Simulation summary

At the SevenNet-0 (machine-learned potential) level, Al$_5$Ag$_2$ (R-3m) shows an incompressibility of 86 GPa.